{"formula": "BiSbSe3", "case": "sheet, two layers, turned 180°, Se over a deeper Se", "xc": "r2SCAN+D3(BJ)", "interlayer binding energy of the bilayer [J/m²]": 0.310}
{"formula": "LaPd2GaSb", "sg": "Pma2, no. 28", "case": "2 + 2 superlattice", "xc": "DFT-PBE", "E_f [eV/atom]": -0.86}
{"formula": "InBAl2Sb2AsP", "sg": "Pmm2, no. 25", "case": "1 + 1 superlattice", "xc": "MACE-MPA-0 (machine-learned potential)", "G_VRH [GPa]": 25.17, "Young's modulus E in the Hill approximation [GPa]": 66.67, "maximum zone-centre vibrational frequency of the computational cell [cm^-1]": 478.1}
{"formula": "PbSnSSe", "sg": "R3m", "xc": "PET-MAD-S 1.6 (machine-learned potential)", "E_f [eV/atom]": -0.55}
{"formula": "Fe2CuPtNi4", "sg": "P2/m, no. 10", "case": "2 + 2 superlattice", "xc": "DFT-PBE", "V/N [A^3/atom]": 12.0}
{"formula": "Mg2Pt2TlHgSi2", "sg": "P3m1", "case": "3 + 3 superlattice", "xc": "PET-OMAD-S (machine-learned potential)", "V/N [A^3/atom]": 19.5}
{"formula": "ScInB2N4", "sg": "P3m1, no. 156", "case": "1 + 1 superlattice", "xc": "DFT-PBE", "hole effective mass m_h* harmonically averaged over directions [m_0]": 0.833}
{"formula": "Zn4S2TeSe", "sg": "P-4m2, no. 115", "case": "1 + 1 superlattice", "xc": "SevenNet-l3i5 (machine-learned potential)", "single-crystal elastic constant C44 [GPa]": 29.30}
{"formula": "tetragonal lead titanate", "xc": "DFT-PBEsol", "remark": "doubtful: it relaxed to a cell whose proportions differ from the given one's by over 8%", "E_f [eV/atom]": -2.43, "expt.": "formation enthalpy = -1198.7 kJ/mol (macedonite, 298.15 K)"}
{"formula": "CrNiAs", "sg": "Pmm2, no. 25", "xc": "DFT-PBEsol", "E_f [eV/atom]": -0.10}
{"formula": "V2NbCN2", "sg": "Amm2", "xc": "DFT-PBEsol", "E_f [eV/atom]": -0.83}
{"formula": "MnFeS2O8", "sg": "Amm2", "case": "2 + 2 superlattice", "xc": "MACE-MPA-0 (machine-learned potential)", "G_VRH [GPa]": 28.64, "Young's modulus E in the Hill approximation [GPa]": 74.35, "VRH Poisson's ratio": 0.298, "polycrystalline longitudinal elastic wave velocity v_l [km s⁻¹]": 5.483, "v_t (polycrystal) [km s⁻¹]": 2.941, "Debye temperature from elastic constants [K]": 419.6}
{"formula": "CdZn3S2Te2", "sg": "P3m1", "xc": "PET-OMat-S+D3(BJ) (machine-learned potential)", "V/N [A^3/atom]": 25.1}
{"formula": "FeNiSeTe", "sg": "P3m1, no. 156", "case": "1 + 1 superlattice", "xc": "DFT-r2SCAN", "remark": "doubtful", "magnetic moment per atom [Bohr magnetons per atom]": 0.54}
{"formula": "WVO4", "sg": "Pnc2, no. 30", "xc": "WC", "near-Fermi-level density of states (DOS, window half-width ≈ 0.4 eV) [states/eV per atom]": 0.546, "spin polarisation in the vicinity of the Fermi level [%]": 40.23, "largest single-site spin moment (m_max) [μB]": 1.570}
{"formula": "MgCdZn2S4", "sg": "P3m1, no. 156", "case": "2 + 2 superlattice", "xc": "DFT-HSE06", "theoretical E_g [eV]": 2.79}
{"formula": "SiGe", "sg": "Pmma, no. 51", "case": "2 + 2 superlattice", "xc": "DFT (LDA)", "V/N [A^3/atom]": 20.8}
{"formula": "strontium digermanide", "sg": "P6/mmm, no. 191", "xc": "DFT (LDA)", "near-Fermi-level density of states (DOS, window half-width ≈ 0.4 eV) [states/eV per atom]": 0.436}
{"formula": "EuIn2SiGe", "sg": "P4mm, no. 99", "case": "1 + 1 superlattice", "xc": "DFT-PBEsol", "near-Fermi-level density of states (DOS, window half-width ≈ 0.4 eV) [states/eV per atom]": 0.696, "spin polarisation in the vicinity of the Fermi level [%]": 70.45, "largest single-site spin moment (m_max) [μB]": 6.573}
{"formula": "In2PSb", "sg": "R3m", "xc": "DFT-r2SCAN", "E_f [eV/atom]": -0.24}
{"formula": "HgMgS2", "sg": "P63mc, no. 186", "xc": "HSE06@PBE", "theoretical E_g [eV]": 1.72}
{"formula": "BInP2", "sg": "P-4m2, no. 115", "xc": "DFT-PBE", "bulk modulus B [GPa]": 93}
{"formula": "In6PNAs4", "sg": "Pmm2, no. 25", "case": "1 + 1 superlattice", "xc": "SevenNet-l3i5 (machine-learned potential)", "V/N [A^3/atom]": 26.3}
{"formula": "tungsten ditelluride", "case": "2D form, two layers, parallel, Te over W", "xc": "DFT-r2SCAN", "remark": "doubtful", "E_vac − E_CBM [eV]": 3.66}
{"formula": "bismuth selenide", "case": "2D form, two layers, parallel, Se over a deeper Se", "xc": "DFT (LDA)", "interlayer binding energy of the bilayer [J/m²]": 0.289}
{"formula": "ScSbSeTe2", "case": "2D form", "xc": "DFT (LDA)", "remark": "doubtful", "VBM depth below vacuum [eV]": 5.86}
{"formula": "tungsten disulfide", "case": "2D form, two layers, turned 180°, S over W", "xc": "PBE+D3(BJ)", "E_vac − E_CBM [eV]": 3.92}
{"formula": "Mg2CdZnSe2S2", "sg": "C2/m, no. 12", "case": "2 + 2 superlattice", "xc": "DFT-PBEsol", "V/N [A^3/atom]": 19.0}
{"formula": "VAsBr", "case": "sheet", "xc": "LDA (VWN)", "near-Fermi-level density of states (DOS, window half-width ≈ 0.2 eV) [states/eV per atom]": 0.999, "spin polarisation in the vicinity of the Fermi level [%]": -15.33, "largest single-site spin moment (m_max) [μB]": 0.413}
{"formula": "WSSe", "case": "2D form, two layers, turned 180°, S over a hollow", "xc": "DFT (LDA)", "remark": "doubtful", "E_vac − E_CBM [eV]": 3.59}
{"formula": "HfTiN2", "sg": "C2/m, no. 12", "xc": "DFT (LDA)", "E_f [eV/atom]": -2.12}
{"formula": "Sn2Ge2TeSSe2", "sg": "Pm, no. 6", "case": "1 + 1 superlattice", "xc": "MS2", "hole effective mass m_h* harmonically averaged over directions [m_0]": 0.511}